Simulation summary

Q: What does GGA-PBEsol give for Mn substituting for Ru (Mn(Ru)) in skutterudite PrRu4As12 (1 in 8)?
A: The N(E) within ~0.4 eV of EF is 0.630 states/eV per atom, the spin polarization around the Fermi energy is 37.98 %, the cell spin magnetic moment is 5.943 μB and the largest atomic spin magnetic moment is 2.152 μB.

Q: What does OFR2 give for Co substituting for Ru (Co(Ru)) in RuCuAl4 (I4/mmm) (1 in 4)?
A: The N(E) within ~0.4 eV of EF is 0.470 states/eV per atom.

Q: What does HSE give for Cd substituting for Y (Cd(Y)) in AlB2-type yttrium diboride (P6/mmm) (1 in 8)?
A: The N(E) within ~0.4 eV of EF is 0.203 states/eV per atom.

Task: estimate the HSE result for the neutral C vacancy (V(C)) (next to 2 Nb and 4 Ta) in Ta5Nb2MoC8 (C2/m) (32-atom cell).
Answer: N(E) within ~0.4 eV of EF 0.280 states/eV per atom

Q: What does HSE give for Ta substituting for Hf (Ta(Hf)) (site 2 of 3) in Hf3TiIn (Cmcm) (8.33% Ta)?
A: The N(E) within ~0.4 eV of EF is 0.651 states/eV per atom.

Task: estimate the GGA-PBEsol result for a neutral Fe vacancy in Y2Fe2CSi2 (C2/m) (28-atom cell).
Answer: N(E) within ~0.4 eV of EF 0.542 states/eV per atom

Task: estimate the HSE result for neutral interstitial C (C(i)) in HfZr4Ag (P4/mmm) (24-atom cell).
Answer: N(E) within ~0.4 eV of EF 0.734 states/eV per atom

Q: What does r²SCAN+D3(BJ) give for PtPd3Se8 (C2/m)?
A: The N(E) within ~0.4 eV of EF is 0.348 states/eV per atom.

Task: estimate the HSE12s result for Ba6Au2Al (Fmmm).
Answer: N(E) within ~0.4 eV of EF 0.802 states/eV per atom

Q: What does HSE give for Ti4TaNb3C8 (C2/m)?
A: The N(E) within ~0.4 eV of EF is 0.253 states/eV per atom.

Task: estimate the HSE result for the neutral Ga vacancy (V(Ga)) (site 3 of 3) in Ba2In3Ga4Sn (P-4m2) (30-atom cell).
Answer: N(E) within ~0.4 eV of EF 0.309 states/eV per atom

Task: estimate the r²SCAN+rVV10 result for Bi substituting for Fe in Ba2FeWO6 (Fm-3m) (1 in 4) (remark: doubtful: the run may have ended in a false, metastable or unconverged electronic or spin state).
Answer: N(E) within ~0.4 eV of EF 0.147 states/eV per atom and spin polarization around the Fermi energy -98.54 %

Task: estimate the HSE result for Hf substituting for Y in YScSb2 (R-3m) (1 in 7).
Answer: N(E) within ~0.4 eV of EF 0.148 states/eV per atom

Task: estimate the HSE result for the neutral Cu vacancy (V(Cu)) (site 1 of 2) in MnAuCu6 (P-6m2) (24-atom cell) (remark: not the ground state).
Answer: N(E) within ~0.4 eV of EF 0.273 states/eV per atom, spin polarization around the Fermi energy -3.80 %, cell spin magnetic moment 13.56 μB and largest atomic spin magnetic moment 4.434 μB

Q: What does r²SCAN give for Na substituting for Ca (12-fold site) in Ca3Pd9B2Sn (P-3m1) (1 in 6)?
A: The N(E) within ~0.4 eV of EF is 0.321 states/eV per atom.

Task: estimate the GGA-PBEsol result for Hf2MnIr2PtAl2 (P-4m2).
Answer: N(E) within ~0.4 eV of EF 0.385 states/eV per atom